Simulation summary

compound; method; remark; Ead, free-atom reference (negative for exothermic adsorption) [eV]
lone Ga ad-atom on Pd(100); RPBE; "the same calculation in r2SCAN+rVV10 missed its lab check on metal adatoms; the slab's magnetism may be an artefact"; -4.013
adsorbed Cu monomer on compressively strained Al(111) (3%, biaxial); RPBE; the same calculation in r2SCAN+rVV10 missed its lab check on metal adatoms; -2.309
a single Co adatom on one layer of pseudomorphic Pt on Ir(111); r2SCAN+rVV10; "this method missed its lab check on metal adatoms; the added element's arrangement is assumed"; -3.687
lone B ad-atom on W(211); RPBE; not checked against measurements; -6.007
single C atom adsorbed on monolayer hexagonal BN; rev-vdW-DF2; "not checked against measurements; the adatom is metastable, as it's lower once it enters or rearranges the surface"; -1.164
Co on Ru(0001)-supported pseudomorphic bilayer Pd (one adatom); RPBE; "the same calculation in r2SCAN+rVV10 missed its lab check on metal adatoms; the added element's arrangement is assumed"; -2.848
lone Ge ad-atom on Rh(111); RPBE; not checked against measurements; -4.568
a single Ti adatom on Pt(100); RPBE; "the same calculation in r2SCAN+rVV10 missed its lab check on metal adatoms; the adatom is metastable, as it's lower once it enters or rearranges the surface"; -7.252
lone Mn ad-atom on Au(100); RPBE; the same calculation in r2SCAN+rVV10 missed its lab check on metal adatoms; -2.718
lone Zr ad-atom on Ag(100); r2SCAN+rVV10; this method missed its lab check on metal adatoms; -3.310
a single W adatom on Cu(100) with a quarter monolayer of I; r2SCAN+rVV10; "this method missed its lab check on metal adatoms; the added element's arrangement is assumed"; -4.106
single Mn adatom on bare CoSi2(111), ending in a Si-Co-Si trilayer; rev-vdW-DF2; the same calculation in r2SCAN+rVV10 missed its lab check on metal adatoms; -4.362
adsorbed Co monomer on compressively strained Ta(110) (3%, biaxial); RPBE; "the same calculation in r2SCAN+rVV10 missed its lab check on metal adatoms; functionals disagree on its spin"; -4.394
one platinum atom adsorbed on a 1T-phase SnS₂ monolayer; r2SCAN+rVV10; this method missed its lab check on metal adatoms; -4.972
single Rh adatom on the clean (0001) surface of α-quartz SiO₂, reconstructed into siloxane bridges; HSE06+D3(BJ)//r2SCAN+rVV10; "the same calculation in r2SCAN+rVV10 missed its lab check on metal adatoms; the adatom is metastable, as it's lower once it enters or rearranges the surface; functionals disagree on its spin"; -0.394
isolated Pb atom on pristine W₂N(001) (tetragonal, prototype β-Mo₂N); rev-vdW-DF2; "the same calculation in r2SCAN+rVV10 missed its lab check on metal adatoms; the surface is metastable, as it has a lower form"; -4.197
one platinum atom adsorbed on a 1T-phase PtS₂ monolayer; rev-vdW-DF2; the same calculation in r2SCAN+rVV10 missed its lab check on metal adatoms; -3.279
a single Ta adatom on bare WC(0001), ending in W; RPBE; the same calculation in r2SCAN+rVV10 missed its lab check on metal adatoms; -5.833
a single Au adatom on Mo(100); PBEsol; the same calculation in r2SCAN+rVV10 missed its lab check on metal adatoms; -4.444
one Sn atom adsorbed on bare NiSi(010) (Pnma, b < a and b < c); r2SCAN+rVV10; "this method missed its lab check on metal adatoms; probably depends on the cell's size; the thin slab distorts; the surface is metastable, as it has a lower form"; -4.389
lone V ad-atom on Zn(0001); PBEsol; the same calculation in r2SCAN+rVV10 missed its lab check on metal adatoms; -2.628